DFT results

At the SevenNet-0 (machine-learned potential) level, Ga incorporated on the B sublattice (Ga_{B}) in β-WB (space group Cmcm) (1-in-14 replacement) shows a ΔE_sub of 1.73 eV. According to PET-MAD-S 1.6 (machine-learned potential), Lu incorporated on the Ti sublattice (Lu_{Ti}) in L12 Pt3Ti (space group Pm-3m) (1-in-8 replacement) has a ΔE_sub of -0.90 eV. At the MACE-MPA-0 (machine-learned potential) level, As incorporated on the Ge sublattice (As_{Ge}) (5-fold site) in lanthanum scandium rhodium germanide La2ScRh4Ge3 (space group C222) (1-in-9 replacement) shows a ΔE_sub of -0.29 eV. According to PET-MAD-S 1.6 (machine-learned potential), S incorporated on the B sublattice (S_{B}) (6-fold site) in ruthenium boride Ru2B3 (space group P6_3/mmc) (1-in-24 replacement) has a ΔE_sub of 1.94 eV. At the N12 level, Hf incorporated on the Ta sublattice (Hf_{Ta}) (site 2 of 2) in tantalum titanium carbide Ta4TiC5 (space group R-3m) (1-in-16 replacement) (remark: doubtful: it includes the strain energy of another functional's geometry) shows a ΔE_sub of -0.74 eV. According to DFT-HSE06, Al substituting for Fe in Fe2PtNi (space group I4/mmm) (1 in 16) (remark: doubtful: it includes the strain energy of another functional's geometry) has a ΔE_sub of -1.41 eV. At the DFT-PBEsol level, Bi incorporated on the Ta sublattice (Bi_{Ta}) in intermetallic Hf3TaMn4 (space group P4/mmm) (1-in-4 replacement) (remark: doubtful: two programs disagree under PBEsol) shows a ΔE_sub of 2.06 eV. At the r²SCAN+D3(BJ) level, Ge incorporated on the Sb sublattice (Ge_{Sb}) (next to 3 S and 3 Te) in Sb2S2Te (space group R3m) (1-in-14 replacement) (remark: doubtful: the cells may differ in a second way, such as a distortion that only some of them made, so their differences needn't come from the stated change) shows a ΔE_sub of 0.20 eV.